Computed values

| Formula | Symmetry | Case | Method | Remark | Result |
|---|---|---|---|---|---|
| gas-phase dissociative electron attachment e⁻ + HfI(NMe2)3 → HfI(NMe2)2⁻ + NMe2 | - | - | ωB97M-V//ωB97X-D3(BJ) | not checked against measurements | thermochemical threshold energy at 0 K 3.77 eV |
| oxygen in-diffusion at Al(111) | - | starting at the energetically preferred surface site and ending at the preferred site in the first 2.15 Å below the surface, 2.0 O atoms/nm² | rev-vdW-DF2 | - | overall barrier (without zero-point energy) 1.66 eV; zero-point correction to the barrier -0.03 eV; rate prefactor (300 °C) 9.6e+12 s⁻¹ |
| Ni<sub>2</sub>TiSn | Fm-3m, #225 | r2SCAN-relaxed structure | r2SCAN + Boltzmann transport with a constant mean free path | this method missed its lab check; the lattice has imaginary phonons at 295 K in one or more functionals | apparent carrier density from the size of the mean Hall coefficient at 295 K 2.09 ×10²² cm⁻³; Hall mobility at 295 K per nm of mean free path 2.32 cm²/(V s) |
| *SiH<sub>3</sub>OCH(CH<sub>2</sub>N(CH<sub>3</sub>)<sub>2</sub>)(CH<sub>3</sub>) → *SiH<sub>2</sub>OCH(CH<sub>2</sub>N(CH<sub>3</sub>)<sub>2</sub>)(CH<sub>3</sub>) + *H over Cu(111) | - | - | harmonic transition-state theory on r2SCAN+rVV10//rev-vdW-DF2 | the same calculation in rev-vdW-DF2 missed its lab check on barriers; it probably has a faster way to split; DFT didn't follow the whole path | log10 of the forward rate constant in s⁻¹ (200 °C) 13.0; log10 of the forward rate constant in s⁻¹ (300 °C) 13.1; log10 of the forward rate constant in s⁻¹ (400 °C) 13.1; log10 of the backward rate constant in s⁻¹ (300 °C, per site at unit coverages) 4.9; log10 of the reaction probability per collision from the gas (300 °C) 0.0 |
| gaseous VBr3 | - | name: vanadium tribromide | PBE0-D3(BJ)//ωB97X-D3(BJ) | not checked against measurements | vertical ionization energy 9.12 eV; adiabatic ionization energy 8.93 eV; vertical electron affinity 2.69 eV; adiabatic electron affinity 3.10 eV; anion vertical detachment energy 3.54 eV |
| a 3-atom Mn cluster on bare monoclinic HfO2(-111) | - | unreacted with the surface | rev-vdW-DF2 | the same calculation in r2SCAN+rVV10 missed its lab check | energy of the heaped or upright form less the flat-lying form 0.29 eV |
| pristine W(110) | - | reaction MoCp2H2 → MoH(C5H5)2* + H* (MoCp2H2 = bis(cyclopentadienyl)dihydridomolybdenum), lateral cell area: 1.13 nm² | r2SCAN+rVV10 | - | Bader charge of the reacting W atom at the transition state 0.26 e; Bader charge of the reacting Mo atom at the transition state 0.89 e; Bader charge of the reacting H atom at the transition state -0.38 e |
| methylated a-SiO<sub>2</sub> (SiOCH model) with 2.8 Si-CH<sub>3</sub> and 1.4 OH per nm² | - | reaction O-H* + Ru(EtCp)2 → O-Ru(EtCp)* + EtCpH (Ru(EtCp)2 = bis(ethylcyclopentadienyl)ruthenium) at a full inhibitor layer of butylphosphonic acid (bound by BuPO3H2 + OH* → PC4H10O3* + H2O; 0.7 per nm²), lateral cell area: 1.45 nm² | r2SCAN+rVV10 | one patch of a glass that a learned potential made; the slab may have a lower form | reacting H-C distance at the transition state 1.36 Å; reacting Ru-O distance at the transition state 2.14 Å; reacting O-H distance at the transition state 1.25 Å; reacting Ru-C distance at the transition state (shortest of 5) 2.17 Å; reacting Ru-C distance at the transition state (longest of 5) 2.97 Å |
| wurtzite ZnO with Be on 33.3% of the cation sites | - | stress-free, one quasi-random Zn32Be16O48 cell | r2SCAN+rVV10 | - | density 5.262 g/cm³; effective polar phonon frequency (perpendicular to c) 459 cm-1; effective polar phonon frequency (along c) 437 cm-1 |
| the gas-phase reaction SiH3(NEtMe) → SiH4 + MeN=CHMe | - | - | PBE0-D3(BJ) | - | magnitude of the transition state's imaginary frequency 858 cm-1; C-H distance in the transition state (breaking bond) 1.967 Å; Si-N distance in the transition state (breaking bond) 1.833 Å; Si-H distance in the transition state (forming bond) 1.755 Å |
| cyclo[CH2CH2CH2CHCH] adsorbed on Si/Ti-terminated Ti5Si3(0001) | - | - | optB88-vdW//rev-vdW-DF2 | the same calculation in rev-vdW-DF2 missed its lab check; the program warned about an electronic state | adsorption energy (negative if bound) -1.94 eV; formation energy (against CH4(g) and H2(g)) 2.87 eV |
| β-Si<sub>3</sub>N<sub>4</sub>(0001) with mixed OH/NH termination (6.0 and 6.0 groups per nm², respectively) | - | reaction O-H* + Ru(acac)2(CO)2 → O-Ru(acac)(CO)2* + Hacac (Ru(acac)2(CO)2 = bis(acetylacetonato)dicarbonylruthenium), A = 1.50 nm², P = 10 Pa | transition-state theory on rev-vdW-DF2//r2SCAN+rVV10 | not checked against measurements; the slab has a lower form | Arrhenius activation energy of desorption of the gaseous product (250 °C) 0.72 eV; log10 of the rate constant of desorption of the gaseous product in s⁻¹ (250 °C) 12.5 |
| low-density a-InGaZnO<sub>4</sub> model with ρ = 4.75 g·cm⁻³ | - | Zn atom (bonded to 4 O at 1.91 to 2.09 Å), quenched, defect-free, sample ID 1 | HSE06 on r2SCAN geometries | such values missed their lab check; a learned potential made the glass | quadrupole coupling C_Q of ⁶⁷Zn -26.8 MHz |
| O-vacancy defect in a-In-Ga-Zn-O of metal composition In:Ga:Zn = 1:1:4 (atomic) | - | 156-atom model no. 3 | hybrid DFT (HSE06) | a learned potential made the glass; not checked against measurements; the highest saddle's energy is only estimated | long-range migration barrier from the deepest site (charge +2) 1.48 eV |
| t-phase Hf<sub>0.5</sub>Zr<sub>0.5</sub>O<sub>2</sub> (space group P42/nmc) with 12.5 cation% Gd and 12.5 cation% Nb | - | unstressed, disorder represented by a single Hf<sub>12</sub>Zr<sub>12</sub>Gd<sub>4</sub>Nb<sub>4</sub>O<sub>64</sub> quasirandom cell | r2SCAN+rVV10 | this method missed its lab check | energy relative to the polar Pca21 phase -16.7 meV per formula unit |
| orthorhombic PdSi | - | single-crystalline, (111) top surface, in-plane current with I ⟂ [1-10], specularity parameter p = 0 at all surfaces | r2SCAN + a Boltzmann size-effect model | not checked against measurements; its bulk resistivity comes from a calculation that missed its lab check | thin-film resistivity at 295 K (5 nm thick) 35.0 μΩ cm; thin-film resistivity at 295 K (10 nm thick) 25.5 μΩ cm; thin-film resistivity at 295 K (20 nm thick) 20.7 μΩ cm |
| shorted metal-ferroelectric-metal structure of Pca2_1 Hf<sub>0.5</sub>Zr<sub>0.5</sub>O<sub>2</sub>(111) with Ru(0001) as top and bottom electrodes | - | abrupt monodomain MFM stack, ordered alloy of 8 cation layers, hcp Ru strained to the ferroelectric's lattice, P with respect to cubic fluorite | PBEsol on r2SCAN+rVV10 geometries | the same calculation in HSE06 missed its lab check | electron barrier (interface that the polarization points away from) 1.56 eV; electron barrier (interface that the polarization points toward) 1.75 eV; hole barrier (interface that the polarization points away from) 2.46 eV; hole barrier (interface that the polarization points toward) 2.27 eV |
| monoclinic Ga<sub>2</sub>O<sub>3</sub> | - | vacancy–F defect pair (Va<sub>Ga</sub>–F<sub>O</sub>), charge -1, spin 1/2, on the Ga site with 4 O at a mean 1.84 Å and the O site with 3 Ga at a mean 1.91 Å, about Cs symmetry, nucleus: O with 2 Ga at 1.97 to 1.98 Å, with the most spin | PBEsol on HSE06 geometries | - | isotropic ¹⁷O hyperfine coupling a -26.1 MHz; axial ¹⁷O hyperfine coupling b (A∥ = a + 2b) -108 MHz; quadrupole coupling eQVzz/h of ¹⁷O -10.5 MHz; net spin on the atom (in its Voronoi cell) 0.745 electrons |
| gas-phase reaction IrCl(cod) → Ir(cod) + Cl | - | cod: 1,5-cyclooctadiene | a collision-limit estimate on PBE0-D3(BJ) | not checked against measurements | log10 of an upper bound on the high-pressure rate constant in s⁻¹ (200 °C) -32.8; log10 of an upper bound on the high-pressure rate constant in s⁻¹ (300 °C) -24.1; log10 of an upper bound on the high-pressure rate constant in s⁻¹ (400 °C) -18.0 |
| AB-type thermal ALD of Ru on Ru(10-15) (A = Ru(Et)(Cp)(CO)2, B = HCOOH) | - | doses: 10 Pa for 2 s then 100 Pa for 10 s, with 5 s purges | a mean-field microkinetic model on r2SCAN+rVV10//rev-vdW-DF2 (worse than guessing on published processes) | this model missed its lab check; every site acts as a step edge in the model; the precursor already loosens a ligand as it lands; the model has no sink for the precursor's carbon, so any that stays limits growth; self-limited growth | net Ru growth per cycle (300 °C) 0.40 atoms/nm²; net Ru growth per cycle (400 °C) 2.8 atoms/nm² |
| substoichiometric polar Pca2_1 ZrO<sub>2</sub> with uncompensated oxygen vacancies occupying 3.12% of the O sublattice | - | single-domain (001)-oriented film, -2% biaxial strain, Zr<sub>32</sub>O<sub>62</sub> supercell, axis 1 along the long axis, axis 3 along the polarization referenced to fluorite | r2SCAN+rVV10 | not checked against measurements | elastic constant C11 429 GPa; elastic constant C22 375 GPa; elastic constant C33 369 GPa; elastic constant C23 135 GPa; elastic constant C13 133 GPa; elastic constant C12 195 GPa |
| T-phase (P42/nmc) ZrO<sub>2</sub> (100) film with 8 layers of metal ions and vacuum on both sides | - | orientation given for a 3.6 × 3.6 × 5.2 Å bulk cell, each surface carrying 3 adsorbed HF per 37 Å² | r2SCAN+rVV10 | not checked against measurements; it may have no barrier to the lower form; sensitive to the arrangement of H; only metastable | mean bond length in cation layer 1 (counted from the face with the higher vacuum level) 2.081 Å; mean bond length in cation layer 2 (counted from the face with the higher vacuum level) 2.159 Å; mean bond length in cation layer 3 (counted from the face with the higher vacuum level) 2.166 Å; mean bond length in cation layer 4 (counted from the face with the higher vacuum level) 2.159 Å; mean bond length in cation layer 5 (counted from the face with the higher vacuum level) 2.138 Å; mean bond length in cation layer 6 (counted from the face with the higher vacuum level) 2.133 Å |
| In<sub>2</sub>O<sub>3</sub> with an amorphous structure | - | O atom (bonded to 4 In; 3.76 Å from the defect) at interstitial H (charge -1; as a hydroxyl; nearest metals In at 2.2 Å, In at 2.4 Å, In at 2.5 Å, In at 3.0 Å and In at 3.4 Å) | HSE06 on r2SCAN geometries | such values missed their lab check; a learned potential made the glass; it may ionize in a larger cell; metals trap two of the electrons, and in HSE06 such forms are almost never as stable as charge +1; the sign means little, as η is near 1 | quadrupole coupling C_Q of ¹⁷O 2.52 MHz |
| NbC | Fm-3m, #225 | cleavage along the (211) plane, a cut that shares one atomic plane's atoms between the two sides, with C outermost on one side and Nb on the other | r2SCAN+rVV10 on r2SCAN geometries | not checked against measurements; r2SCAN probably overstates the clean faces' magnetism; this cut was chosen for its relaxed work, and a flat one may break fewer bonds | rigid work of separation (both faces together, unrelaxed) 9.01 J/m²; peak traction (in rigid separation, estimated at r2SCAN's peak opening) 55.2 GPa |